Computed values

With Boltzmann equation in r2SCAN+U, we obtain for Gd2W4O15 [P21/c] a share of the lattice thermal conductivity that is tunnelling between modes in r2SCAN+U at 300 K of 37.58 % and a mean width of the phonons, as a share of their frequency, in r2SCAN+U at 300 K of 4.6 %.
With Boltzmann equation in r2SCAN+U, we obtain for Ca2V3O8 [C2/m] a share of the lattice thermal conductivity that is tunnelling between modes in r2SCAN+U at 300 K of 10.1 % and a mean width of the phonons, as a share of their frequency, in r2SCAN+U at 300 K of 3.5 %.
With Boltzmann equation in r2SCAN+U, we obtain for NiTeO4 [P21/c] a share of the lattice thermal conductivity that is tunnelling between modes in r2SCAN+U at 300 K of 1.14 % and a mean width of the phonons, as a share of their frequency, in r2SCAN+U at 300 K of 0.9 %.
Calculations on fayalite (Fe₂SiO₄) with Boltzmann equation in r2SCAN+U yield a share of the lattice thermal conductivity that is tunnelling between modes in r2SCAN+U at 300 K of 14.05 % and a mean width of the phonons, as a share of their frequency, in r2SCAN+U at 300 K of 3.2 %.
With Boltzmann equation in r2SCAN+U, we obtain for CuTiO3 [P-1] a share of the lattice thermal conductivity that is tunnelling between modes in r2SCAN+U at 300 K of 6.55 % and a mean width of the phonons, as a share of their frequency, in r2SCAN+U at 300 K of 2.5 %.
With Boltzmann equation in r2SCAN+U, we obtain for NiWO₄ [P2/c] a share of the lattice thermal conductivity that is tunnelling between modes in r2SCAN+U at 300 K of 3.2 % and a mean width of the phonons, as a share of their frequency, in r2SCAN+U at 300 K of 1.6 %.
With Boltzmann equation in r2SCAN+U, we obtain for Hg2W3O8 [P63mc] a share of the lattice thermal conductivity that is tunnelling between modes in r2SCAN+U at 300 K of 14.57 %, a ratio of the best direction's lattice thermal conductivity to the worst's at 300 K by the Boltzmann equation in r2SCAN+U of 1.29, a lattice thermal conductivity in its worst direction at 300 K by the Boltzmann equation in r2SCAN+U of 1.77 W/(m K), a mean width of the phonons, as a share of their frequency, in r2SCAN+U at 300 K of 2.3 % and a mean lattice thermal conductivity at 300 K by the Boltzmann equation in r2SCAN+U of 2.11 W/(m K).
With Boltzmann equation in r2SCAN+U, we obtain for LuWO₄ [P2/c] a share of the lattice thermal conductivity that is tunnelling between modes in r2SCAN+U at 300 K of 4.53 % and a mean width of the phonons, as a share of their frequency, in r2SCAN+U at 300 K of 2.1 %.
Calculations on NiNbO3 [P-1] with Boltzmann equation in r2SCAN+U yield a share of the lattice thermal conductivity that is tunnelling between modes in r2SCAN+U at 300 K of 3.21 % and a mean width of the phonons, as a share of their frequency, in r2SCAN+U at 300 K of 2.0 %.
Calculations on Na₂Ni₃O₅ [P1̄] with Boltzmann equation in r2SCAN+U yield a share of the lattice thermal conductivity that is tunnelling between modes in r2SCAN+U at 300 K of 5.33 % and a mean width of the phonons, as a share of their frequency, in r2SCAN+U at 300 K of 1.3 %.
With Boltzmann equation in r2SCAN+U, we obtain for double perovskite NiMnSc₂O₆ a share of the lattice thermal conductivity that is tunnelling between modes in r2SCAN+U at 300 K of 15.01 % and a mean width of the phonons, as a share of their frequency, in r2SCAN+U at 300 K of 2.5 %.